Simulation summary

formula, case, theory, remark, Zn 2p core-level shift (CLS) from the mean Zn binding energy in the pristine film [eV]
amorphous InGaZnO4, "Zn atom (neighbours O at 1.97, 1.99, 2.02, 2.23 and 2.33 Å; nearest metal Zn at 2.78 Å; 3.89 Å from the defect) at interstitial H (charge +1; as a hydroxyl; nearest metals Ga at 2.3 Å, Ga at 2.4 Å, Zn at 2.6 Å, Zn at 2.6 Å and Ga at 2.9 Å)", LAK ΔSCF on r2SCAN geometries, "not checked against measurements; a learned potential made the glass; without the cell's charged background, about 0.2 eV higher per unit of positive charge", -0.02